DFT results

HISS predicts that monoclinic AgCd<sub>2</sub>GaSe<sub>3</sub>S [Cm] (remark: doubtful: it includes the strain energy of another functional's geometry) has a mixing energy relative to AgCd<sub>2</sub>GaS<sub>4</sub> and AgCd<sub>2</sub>GaSe<sub>4</sub> in the I-42m structure of 3.396 meV per atom.